Calculated properties

Crystal & Symmetry & Functional & Result \\
\hline
Sr₂Ag₄BiSb₃ & P4̄m2 & r2SCAN+rVV10 & orbital-resolved DOS at EF for Sr 4d (eV⁻¹ per Sr atom) 0.14; orbital-resolved DOS at EF for Ag 4d (eV⁻¹ per Ag atom) 0.063; orbital-resolved DOS at EF for Bi 6s (eV⁻¹ per Bi atom) 0.034; orbital-resolved DOS at EF for Bi 6p (eV⁻¹ per Bi atom) 0.55; orbital-resolved DOS at EF for Sb 5s (eV⁻¹ per Sb atom) 0.032; orbital-resolved DOS at EF for Sb 5p (eV⁻¹ per Sb atom) 0.37 \\
VGaAl & I4/mmm & r²SCAN & orbital-resolved DOS at EF for V 3d (eV⁻¹ per V atom) 0.74; orbital-resolved DOS at EF for Ga 4s (eV⁻¹ per Ga atom) 0.019; orbital-resolved DOS at EF for Ga 4p (eV⁻¹ per Ga atom) 0.14; orbital-resolved DOS at EF for Al 3p (eV⁻¹ per Al atom) 0.11 \\